HfTi$_{2}$Te$_{6}$ (space group P$\bar{3}$1m), two-dimensional crystal, thickness of 2 layers by r2SCAN+D3(BJ) → density of electronic states g(E) within roughly 0.2 eV on either side of the Fermi level 0.387 states/eV per atom
MnAu2Zn, (110) film, about 9 Å thick, with Pt for the outermost Au by AM05 → density of electronic states g(E) within roughly 0.2 eV on either side of the Fermi level 0.474 states/eV per atom, spin polarization around the Fermi energy -21.24 %, maximum local spin moment 4.162 μ_B
Zr4NbPd3, (110) film, about 7 Å thick by HISS+SOC → density of electronic states g(E) within roughly 0.2 eV on either side of the Fermi level 0.914 states/eV per atom
HfRh$_{6}$Al$_{5}$(010) surface (space group Cmmm), thickness t = 18.9 Å by r2SCAN+SOC → density of electronic states g(E) within roughly 0.2 eV on either side of the Fermi level 0.423 states/eV per atom
Zr$_{3}$Rh$_{2}$AuAl$_{3}$ (space group P$\bar{6}$2m) by DFT-HSE06 → density of electronic states g(E) within roughly 0.2 eV on either side of the Fermi level 0.201 states/eV per atom
HfSi, thin film exposing the (001) face, around 8 angstroms thick, outermost hafnium swapped out for tantalum by DFT-PBEsol → density of electronic states g(E) within roughly 0.2 eV on either side of the Fermi level 0.662 states/eV per atom
CaLa$_{2}$Ni$_{4}$Ga$_{2}$(110) surface (space group C2/m), thickness t = 7.6 Å by DFT-r2SCAN → density of electronic states g(E) within roughly 0.2 eV on either side of the Fermi level 0.594 states/eV per atom
BiIn2SbTe6 (space group Pm) by DFT (LDA) → density of electronic states g(E) within roughly 0.2 eV on either side of the Fermi level 0.088 states/eV per atom
Sr3InAlSi2 (space group Imm2), (010) surface, 7.2 Å film by r2SCAN+SOC (remark: doubtful) → density of electronic states g(E) within roughly 0.2 eV on either side of the Fermi level 0.565 states/eV per atom
SrPt$_{2}$Ge (space group P6$_{3}$/mmc) by r2SCAN+D3(BJ)-ATM → density of electronic states g(E) within roughly 0.2 eV on either side of the Fermi level 0.453 states/eV per atom
Rh$_{2}$CoAl(11$\bar{2}$0) surface (space group P3m1), thickness t = 5.4 Å by DFT-r2SCAN → density of electronic states g(E) within roughly 0.2 eV on either side of the Fermi level 0.801 states/eV per atom, spin polarization around the Fermi energy -40.50 %, maximum local spin moment 2.067 μ_B
Nb$_{2}$MoCo(110) surface (space group Fm$\bar{3}$m), thickness t = 8.8 Å by DFT (LDA) → density of electronic states g(E) within roughly 0.2 eV on either side of the Fermi level 1.002 states/eV per atom, spin polarization around the Fermi energy 8.66 %, maximum local spin moment 0.624 μ_B
Sr$_{2}$Ga$_{2}$Al (space group C2/m) by DFT-PBEsol → density of electronic states g(E) within roughly 0.2 eV on either side of the Fermi level 0.555 states/eV per atom
SrIrNiSb$_{2}$(100) surface (space group P4/nmm), thickness t = 13.6 Å by MVS → density of electronic states g(E) within roughly 0.2 eV on either side of the Fermi level 0.603 states/eV per atom
HfNiGe(100) surface (space group Pnma), thickness t = 9.7 Å by DFT-PBEsol → density of electronic states g(E) within roughly 0.2 eV on either side of the Fermi level 0.554 states/eV per atom
Zr$_{2}$NbBi(110) surface (space group P4/mmm), thickness t = 12.9 Å by AM05 → density of electronic states g(E) within roughly 0.2 eV on either side of the Fermi level 0.792 states/eV per atom
Ba$_{2}$TaS$_{2}$Se$_{2}$(100) surface (space group I4/mmm), thickness t = 7.2 Å by DFT-HSE06 → density of electronic states g(E) within roughly 0.2 eV on either side of the Fermi level 0.237 states/eV per atom
TaCoAl$_{2}$ (space group P4/mmm) by DFT-PBEsol → density of electronic states g(E) within roughly 0.2 eV on either side of the Fermi level 0.468 states/eV per atom, ⟨v$_{F}$⟩ 3.233 10⁵ m/s, isotropic shear modulus μ (Hill approximation) 99.45 GPa, VRH Young's modulus 251.5 GPa, single-crystal elastic constant C11 325.5 GPa, single-crystal elastic constant C12 93.66 GPa
Nb$_{8}$Pd (space group Fmmm) by DFT-r2SCAN → density of electronic states g(E) within roughly 0.2 eV on either side of the Fermi level 0.920 states/eV per atom
YPd$_{3}$Au$_{4}$(100) surface (space group Immm), thickness t = 4.0 Å by r2SCAN+SOC → density of electronic states g(E) within roughly 0.2 eV on either side of the Fermi level 0.398 states/eV per atom
Ir2Co3 (space group I4/mmm), (110) surface, 3.7 Å film by DFT-PBEsol → density of electronic states g(E) within roughly 0.2 eV on either side of the Fermi level 1.721 states/eV per atom, spin polarization around the Fermi energy -26.88 %, maximum local spin moment 1.815 μ_B
Pt$_{4}$Ni$_{5}$(110) surface (space group C2/m), thickness t = 10.0 Å by DFT-r2SCAN → density of electronic states g(E) within roughly 0.2 eV on either side of the Fermi level 0.873 states/eV per atom, spin polarization around the Fermi energy -65.52 %, maximum local spin moment 1.092 μ_B
BaZnAl$_{2}$(11$\bar{2}$0) surface (space group R$\bar{3}$m), thickness t = 8.6 Å by DFT-r2SCAN → density of electronic states g(E) within roughly 0.2 eV on either side of the Fermi level 0.568 states/eV per atom
YScFe$_{2}$CGe$_{2}$(010) surface (space group Cm), thickness t = 9.6 Å by DFT-r2SCAN (remark: doubtful) → density of electronic states g(E) within roughly 0.2 eV on either side of the Fermi level 0.480 states/eV per atom, spin polarization around the Fermi energy 6.36 %, maximum local spin moment 2.106 μ_B